DFT results

compound; system; method; remark; A_iso(⁵⁷Fe) [MHz]; axial component T of the ⁵⁷Fe hyperfine tensor (A∥ = a_iso + 2T) [MHz]
alpha-gallium nitride; H-Fe pair (Hᵢ–Fe_Ga), charge +1, spin 5/2, about C3v symmetry, nucleus: Fe with 4 N at 1.91 to 2.21 Å, 1 H at 2.04 Å and 3 Ga at 2.65 Å, part of the defect and with the most spin; PBEsol on HSE06 geometries; "transition-metal guests' couplings missed their lab check; the orbital term is left out, and may be large"; -2.50; -0.32